Simulation summary

r2SCAN+SOC gives rhombohedral MgZr2Pt4Zn intermetallic [R3m] (R3m-ordered, unlike-pair fraction 25%) (remark: doubtful: it includes the strain energy of another functional's geometry) an energy relative to the R-3m order with 100% unlike pairs of 59.69 meV/atom.

PBEsol predicts that FeCu2Al4 [R-3m] (R-3m order with 50% unlike pairs) has an energy relative to the R-3m order with 100% unlike pairs of 61.86 meV/atom.

rMS-RPBEl predicts that rhombohedral TiW2Mo4Al intermetallic [R3m] (R3m-ordered, unlike-pair fraction 75%) (remark: doubtful: it includes the strain energy of another functional's geometry) has an energy relative to the R-3m order with 100% unlike pairs of 4.421 meV/atom.